Calculated properties

A B atom (in BH2; bonded to 2 H, and to 4 W of the surface) of the adsorbed product of the step BH3 → BH2* + H* on bare W(110) (coverage 0.88 per nm²) was studied in PBEsol ΔSCF on r2SCAN+rVV10 geometries (remark: not checked against measurements; the product may have lower forms), where its E_B(B 1s) + Φ(adsorbate-free surface) − E_B(B 1s of B bonded to 3 H in gas-phase BH₃) equals -4.69 eV. A substitutional Fe impurity at the B site in cubic BN (charge +1, atom: B with 4 N at 1.54 to 1.57 Å, 2.6 Å from the defect) was studied in r2SCAN ΔSCF (remark: such values missed their lab check, which had only other elements), where its B 1s core-level shift (CLS) referenced to the ideal bulk crystal equals 0.65 eV, its initial-state B 1s binding-energy shift with respect to the pristine crystal equals 0.73 eV and its ΔE_B(B 1s) due to final-state effects (vs. the pristine host) equals -0.08 eV. Within r2SCAN ΔSCF on r2SCAN+rVV10 geometries, a B atom (in a molecule with no bond to the surface; bonded to 3 O) of intact adsorbed B(OMe)3 on α-cristobalite SiO2(101) with 4.9 single silanols per nm² (coverage 0.61 per nm²) (remark: not checked against measurements) is found to have a core-level B 1s binding-energy shift (relative to B bonded to 3 O in gaseous B(OMe)3) of 0.81 eV, an initial-state part of the B 1s shift (relative to B bonded to 3 O in gaseous B(OMe)3) of 1.55 eV and a final-state (screening) part of the B 1s shift (relative to B bonded to 3 O in gaseous B(OMe)3) of -0.74 eV. A B atom (in B2H5; bonded to 3 H and B, and to Ti of the surface) of the adsorbed product of the step B2H6 → H* + B2H5* (B2H6 dissociates at its B-H bond) on clean TiN(100) surface (surface coverage 0.86 nm⁻²) was studied in PBEsol ΔSCF on r2SCAN+rVV10 geometries (remark: not checked against measurements; the product may have lower forms), where its vacuum-referenced B 1s binding-energy shift (work function of the adsorbate-free surface added) vs. gas-phase B₂H₆ (B bonded to 4 H and B) equals -4.44 eV. Within HSE06 ΔSCF on r2SCAN+rVV10 geometries, a B atom (in BF2; bonded to 2 F, and to 2 O of the surface) of reacted BF3 (split into BF2 (on Hf and O) and F (on Hf)) on clean monoclinic HfO₂(001) surface (surface coverage 0.95 nm⁻²) (remark: not checked against measurements; the surface is metastable, as it has a lower form; other products may be lower) is found to have a B 1s BE shift from B with 3 bonded F neighbors in BF₃ vapor of -3.73 eV. As on N's site next to B on Ga's site in wurtzite GaN (P63mc) (charge +2, atom: B with 3 N at 1.53 to 1.55 Å and 1 As at 2.16 Å, part of the defect) was studied in HSE06 ΔSCF on r2SCAN geometries (remark: such values missed their lab check, which had only other elements), where its B 1s core-level shift with respect to B_Ga in the 0 charge state equals 0.55 eV. The B–S complex (B_C–S_C) in 4H-SiC (4H polytype, charge +1, on the C site with 4 Si at 1.89 Å and the C site with 4 Si at 1.88 to 1.90 Å, atom: B with 4 Si at 1.87 to 1.92 Å, part of the defect) was studied in PBEsol ΔSCF on r2SCAN geometries (remark: such values missed their lab check, which had only other elements), where its B 1s core-level shift with respect to B_Si in the -1 charge state equals -2.72 eV. A B atom (bonded to 3 Cl, and to N of the surface) of intact adsorbed BCl3 on AlN(101̄0) with coadsorbed NH₂ and H, one on each first-layer Al and N atom, respectively (surface coverage 1.08 nm⁻²) was studied in HSE06 ΔSCF on r2SCAN+rVV10 geometries (remark: not checked against measurements), where its B 1s BE shift from B with 3 bonded Cl neighbors in BCl₃ vapor equals -3.33 eV.